{"formula": "Sr2ZrTiO6", "sg": "#99", "xc": "GGA-PBEsol", "volume [Å^3/atom]": 13.1}
{"formula": "NaLaZrTiO6", "sg": "#10", "xc": "MACE-MPA-0 (machine-learned potential)", "volume [Å^3/atom]": 12.9}